Simulation summary

## Cr (110) contact to 1L-MoS₂
r2SCAN+rVV10 results
rigid work of separation: 2.051 J m⁻²
interfacial separation d_int: 2.088 Å
WF of the contact: 5.116 eV
vacuum level shift on adding the 2D layer: -0.184 eV

## largely disordered PtTi/a-HfSiO₄ interface, interfacial oxygen 4.5 nm⁻²
DFT (r2SCAN) results
remark: a learned potential made the glass
vacuum WF of the gate electrode with the dielectric removed: 4.288 eV